{"formula": "Ba4 O1 Sn2", "sg": "P2₁/m", "xc": "r2SCAN", "remark": "without LO-TO splitting", "top zone-centre optical mode [cm-1]": 322}
{"formula": "Mo1 O12 Sb4", "sg": "I4/mmm", "xc": "r²SCAN+U", "remark": "without LO-TO splitting", "top zone-centre optical mode [cm-1]": 833}
{"formula": "monoclinic CsSnCl₃", "xc": "r²SCAN+rVV10", "remark": "without LO-TO splitting", "top zone-centre optical mode [cm-1]": 279}
{"formula": "Mo2SeS3", "sg": "P-6m2", "xc": "r²SCAN+rVV10", "remark": "without LO-TO splitting", "top zone-centre optical mode [cm-1]": 468}
{"formula": "Co1 O4 Sr1 Y1", "sg": "Aem2", "xc": "r²SCAN+U", "remark": "has imaginary modes; without LO-TO splitting", "top zone-centre optical mode [cm-1]": 791}
{"formula": "Ba1 La1 N3 Zr1", "sg": "P2₁/m", "xc": "r2SCAN", "remark": "without LO-TO splitting", "top zone-centre optical mode [cm-1]": 619}
{"formula": "Mg2CrTi3S8", "sg": "R-3m", "xc": "r2SCAN", "remark": "has imaginary modes; without LO-TO splitting", "top zone-centre optical mode [cm-1]": 387}
{"formula": "Pt1 S1 Se1", "sg": "P3m1", "xc": "r²SCAN+rVV10", "remark": "without LO-TO splitting", "top zone-centre optical mode [cm-1]": 317}
{"formula": "C3 Sr3 Te1", "sg": "P6̄m2", "xc": "r2SCAN", "remark": "without LO-TO splitting", "top zone-centre optical mode [cm-1]": 1680}
{"formula": "Cs1 Ga1 O6 Se2", "sg": "C2/m", "xc": "r2SCAN", "remark": "without LO-TO splitting", "top zone-centre optical mode [cm-1]": 855}
{"formula": "AgCu2TeO6", "sg": "C2/c", "xc": "r2SCAN", "remark": "has imaginary modes; without LO-TO splitting", "top zone-centre optical mode [cm-1]": 678}
{"formula": "Mg1 O6 Sc2 Sn1", "sg": "R3", "xc": "r2SCAN", "remark": "without LO-TO splitting", "top zone-centre optical mode [cm-1]": 650}